First-principles data

TaKS3 (P63mc) by HSEsol -> magnetic moment per atom 0.00 μB/atom
Al3Pd2Gd (P6/mmm) by GGA-PBE -> crystal density 6.95 g/cm³, crystal binding energy relative to isolated atoms 4.41 eV/atom, Fermi-level density of states 0.44 per eV per atom